Calculated properties

We ran r2SCAN+rVV10 and r2SCAN on K2Se3 [Cmc21] and found that its mean longitudinal polar phonon is 19 meV.